[LDA] orthorhombic RuCo₄Ni [Amm2, orthorhombic]: net magnetization = 0.93 Bohr magnetons per atom
[r2SCAN] orthorhombic CoPd₂ [Immm, orthorhombic], (110) slab, 10.9 Å thick: net magnetization = 0.92 Bohr magnetons per atom
[r2SCAN+rVV10] monoclinic Ni₃Cu₄ [C2/m, monoclinic], (100) slab, 10.8 Å thick: net magnetization = 0.23 Bohr magnetons per atom
[SOGGA] trigonal Ir₂RhCo₃ [P3m1, trigonal]: net magnetization = 0.87 Bohr magnetons per atom
[r2SCAN] tetragonal Mn₄Pt₄Ni₅ [I4/m, tetragonal] (remark: not the ground state): net magnetization = 1.55 Bohr magnetons per atom
[r2SCAN] Fe₂PdNi₆, (001)-oriented film, around 7 Å in thickness, indices relative to the ordered structure's axes, outermost Ni exchanged for Mn: net magnetization = 1.93 Bohr magnetons per atom
[r2SCAN] U4ReOsAl6 [P-3m1], (10-10) surface, 9.0 Å film (remark: doubtful: the cells may differ in a second way, such as a distortion that only some of them made, so their differences needn't come from the stated change): net magnetization = 0.38 Bohr magnetons per atom
[HSE06] cubic VCo [Pm3̄m, cubic]: net magnetization = 1.00 Bohr magnetons per atom